DFT results

We ran r²SCAN+rVV10 on YZrI6 (space group R32, no. 155) and found that its magnetization M is 0.00 μB per atom.
When scandium sesquiselenide (space group Fddd, no. 70) is calculated with r2SCAN, the magnetization M is 0.00 μB per atom.
When HgAu2(CN)4 (space group C2/m, no. 12) is calculated with r²SCAN+rVV10, the magnetization M is 0.00 μB per atom.
We ran r2SCAN on RbCdAs (space group P-6m2) and found that its magnetization M is 0.00 μB per atom.